{"formula": "monoclinic (P21/c) HfO2 with Sc on 6.25% of the cation sites and compensating vacancies on 1.56% of the O sites", "case": "stress-free, one quasi-random Hf30Sc2O63 cell", "xc": "LDA", "remark": "not checked against measurements", "mean high-frequency relative permittivity": 4.94}
{"formula": "Ru substituting for Sc at the Σ5 (310)[001] symmetric tilt grain boundary in L12 Al3Sc", "case": "one solute atom per 1.06 nm²", "xc": "r²SCAN", "remark": "not checked against measurements; the solute relaxes over 1 Å off that site", "minimum segregation energy over all sites, relative to a substitutional site in bulk Al3Sc (negative if bound) [eV]": -1.08}
{"formula": "self-trapped holes (a peroxide at charge +2) in amorphous In-Ga-Zn oxide (In:Ga:Zn = 1:3:6)", "case": "on atoms within a few Å of an O site at the top of the valence band, originally bonded to Zn at 1.95 Å, Zn at 1.96 Å, Zn at 2.04 Å, Zn at 2.06 Å", "xc": "HSE06 (relaxed in HSE06)", "remark": "a learned potential made the glass; not checked against measurements, and a related check on crystals missed; one site in one model", "U_eff [eV]": -0.56}
{"formula": "AgCl⁻ + N2 channel of dissociative attachment to AgCl(N2) in the gas phase", "xc": "ωB97M-V//ωB97X-D3(BJ)", "remark": "not checked against measurements", "minimum energy thermochemically required for the reaction at 0 K [eV]": -0.97}